Computed values

According to r2SCAN+rVV10, niobium oxytrichloride (P-421m, No. 113) has an energy spacing of the two uppermost valence bands of 0.00 eV.
According to r²SCAN, Ca2Ta2O7 (Fd-3m) has an energy spacing of the two uppermost valence bands of 0.00 eV.